Calculated properties

formula, space group, system, functional, remark, electron band mass [m₀]
Na4AlGaF10, C2/m, -, AM05, -, 0.60
SnPbHgO2Cl2, Cm, -, MS1, -, 0.60
MgTl2Cl4, C2/m, -, DFT (PBEsol), -, 0.80
Hf2S3Se, Pm, -, r²SCAN+D3(BJ), doubtful, 0.59
Pb3CdSnTe5, Cm, -, HISS, doubtful, 0.13
CaBiBS4, C2/m, "sheet, 1 layer", GLLB-SC, -, 0.41
Sn3O4, P21/c, -, r²SCAN+rVV10, -, 0.53
MgCdSn2O6, R3, -, vdW-DF3-opt2, -, 0.22
Ca2HgI4, R-3m, "sheet, 1 layer", HISS+SOC, doubtful: the result may have an error that comes from the set-up or the analysis, 0.50
Cs2SnBrCl3I2, Fmm2, -, SCAN+rVV10, -, 0.46
Sn2ZnO3, Pmn21, "2D sheet, 1L", HSE06+D3(BJ), doubtful, 0.55
AsSeCl, P3m1, "2D sheet, 1L", DFT-LDA, -, 0.19